Simulation summary

| Crystal | Symmetry | Case | Functional | V/N [Å3/atom] |
|---|---|---|---|---|
| Bi3SbSe6 | R3m | - | vdW-DF3-opt2 | 28.4 |
| trigonal Fe3Ti2Si | No. 164 | - | PET-OMAD-S (machine-learned potential) | 11.6 |
| double perovskite Ba2LuSbO6 | - | - | DFT (r2SCAN) | 14.6 |
| monoclinic ordered Ta5Mo0.5W0.5 | No. 12 | (001) biaxial strain, ε = +1.5% | PET-MAD-S 1.6 (machine-learned potential) | 17.9 |
| orthorhombic Zr3MoIr2 | No. 65 | - | hybrid DFT (HSE06) | 17.7 |
| rhombohedral Ti2RhN | No. 166 | - | BEEF-vdW | 12.6 |
| orthorhombic Al4ZrTiO10 | No. 38 | - | MACE-MPA-0 (machine-learned potential) | 11.0 |
| BAlNAs | R3m | - | BEEF-vdW | 13.2 |
| cubic MgHfAg2 | No. 225 | - | LAK | 19.5 |
| trigonal Ca2ZnO3 | No. 164 | - | BEEF-vdW | 12.9 |
| tetragonal NiCu2Al | No. 139 | - | DFT (LDA) | 11.2 |
| cubic LiVF6 | No. 225 | - | DFT-PBEsol | 13.8 |